{"compound": "TiSi", "space_group": "Pnma", "system": "vacancy-assisted Ni migration, on the Ti site, paired with a V_Ti, axes b < c < a", "method": "r2SCAN meta-GGA", "remark": "this method missed its lab check", "activation energy of diffusion at a fixed vacancy concentration [eV]": 2.84}
{"compound": "HfB2", "space_group": "P6/mmm", "system": "W migration by the vacancy mechanism, on Hf's site, paired with a vacancy of Hf", "method": "PBEsol on r²SCAN geometries", "remark": "the same calculation in r2SCAN missed its lab check; may not be converged with the cell's size; a lower path may be missing", "activation energy of diffusion at a fixed vacancy concentration [eV]": 6.65}
{"compound": "AlSc", "space_group": "Pm-3m", "system": "vacancy-assisted Co migration, substitutional on the Al site, paired with V_Al", "method": "optB86b-vdW on r²SCAN geometries", "remark": "the same calculation in r2SCAN missed its lab check; the whole cell distorts, so it may depend on the cell's size; an upper bound", "activation energy of diffusion at a fixed vacancy concentration [eV]": 2.32}
{"compound": "Al2Au", "space_group": "Fm-3m", "system": "vacancy-assisted Hf migration, substitutional on the Al site, paired with V_Al", "method": "r2SCAN meta-GGA", "remark": "this method missed its lab check", "activation energy of diffusion at a fixed vacancy concentration [eV]": 0.98}
{"compound": "Ni2Al3", "space_group": "P-3m1", "system": "Mg migration by the vacancy mechanism, on Al's site, paired with a vacancy of Al", "method": "PBEsol on r²SCAN geometries", "remark": "the same calculation in r2SCAN missed its lab check; an upper bound", "activation energy of diffusion at a fixed vacancy concentration [eV]": 0.57}
{"compound": "RuAl", "space_group": "Pm-3m", "system": "Os migration by the vacancy mechanism, on Ru's site, paired with a vacancy of Ru", "method": "RPBE on r²SCAN geometries", "remark": "the same calculation in r2SCAN missed its lab check", "activation energy of diffusion at a fixed vacancy concentration [eV]": 2.39}
{"compound": "Nb4N3", "space_group": "I4/mmm", "system": "vacancy-assisted vanadium migration, substitutional on the Nb site, paired with V_Nb", "method": "r2SCAN meta-GGA", "remark": "this method missed its lab check", "activation energy of diffusion at a fixed vacancy concentration [eV]": 3.32}
{"compound": "W2C", "space_group": "P-31m", "system": "vacancy-assisted Be migration, substitutional on the W site, paired with V_W", "method": "r2SCAN meta-GGA", "remark": "this method missed its lab check", "activation energy of diffusion at a fixed vacancy concentration [eV]": 2.40}
{"compound": "Ta2N", "space_group": "P-31m", "system": "vacancy-assisted Hf migration, substitutional on the Ta site, paired with V_Ta", "method": "r2SCAN meta-GGA", "remark": "this method missed its lab check", "activation energy of diffusion at a fixed vacancy concentration [eV]": 3.69}
{"compound": "IrSi", "space_group": "Pnma", "system": "Li migration by the vacancy mechanism, on Si's site, paired with a vacancy of Si, axes b < a < c", "method": "r2SCAN meta-GGA", "remark": "this method missed its lab check", "activation energy of diffusion at a fixed vacancy concentration [eV]": 0.64}
{"compound": "Ru2Al3", "space_group": "I4/mmm", "system": "Ni migration by the vacancy mechanism, on Ru's site, paired with a vacancy of Ru", "method": "optB86b-vdW on r²SCAN geometries", "remark": "the same calculation in r2SCAN missed its lab check; an upper bound", "activation energy of diffusion at a fixed vacancy concentration [eV]": 2.93}
{"compound": "MoC", "space_group": "P-6m2", "system": "vacancy-assisted Fe migration, substitutional on the C site, paired with V_C", "method": "optB86b-vdW on r²SCAN geometries", "remark": "the same calculation in r2SCAN missed its lab check; a lower path may be missing", "activation energy of diffusion at a fixed vacancy concentration [eV]": 2.22}
{"compound": "AlOs", "space_group": "Pm-3m", "system": "vacancy-assisted Y migration, substitutional on the Al site, paired with V_Al", "method": "optB86b-vdW on r²SCAN geometries", "remark": "the same calculation in r2SCAN missed its lab check; an upper bound", "activation energy of diffusion at a fixed vacancy concentration [eV]": 3.37}
{"compound": "MoN", "space_group": "Pnma", "system": "vacancy-assisted Cd migration, on the Mo site, paired with a V_Mo, axes b < c < a", "method": "PBEsol on r²SCAN geometries", "remark": "the same calculation in r2SCAN missed its lab check; the perfect host can distort, which makes this less sure; a structure wasn't relaxed in its final electronic state", "activation energy of diffusion at a fixed vacancy concentration [eV]": 2.78}
{"compound": "AlMo3", "space_group": "Pm-3n", "system": "vacancy-assisted Ta migration, substitutional on the Mo site, paired with V_Mo", "method": "RPBE on r²SCAN geometries", "remark": "the same calculation in r2SCAN missed its lab check; an upper bound", "activation energy of diffusion at a fixed vacancy concentration [eV]": 3.30}
{"compound": "Mo3Si", "space_group": "Pm-3n", "system": "vacancy-assisted Ga migration, substitutional on the Mo site, paired with V_Mo", "method": "r2SCAN meta-GGA", "remark": "this method missed its lab check; an upper bound", "activation energy of diffusion at a fixed vacancy concentration [eV]": 1.78}